r2SCAN gives Ca3Pd2Zn4 in C2/m a spectral width of the hyperbolic regime of 0.00 eV and an interband ε2 averaged over 800–2500 nm of 33.
r2SCAN+rVV10 predicts that monoclinic KTlSiTe2S in No. 12 has an electron effective mass at 8° from the a axis of 0.45 m0, a me* (8° from c*) of 1.8 m0 and an electron effective mass along [010] of 2.9 m0.